compound	system	theory	remark	segregation energy E_seg, referenced to the lowest-energy site in bulk Mo (negative means segregation is favorable) [eV]
interstitial C at the asymmetric 35.4° grain boundary (1 -4 1)/(-11 -4 5) (Σ27) in bcc Mo	site ranked 36 of 67 from the most stable by a learned potential, 0.79 solute atoms per nm²	RPBE	not checked against measurements	-0.93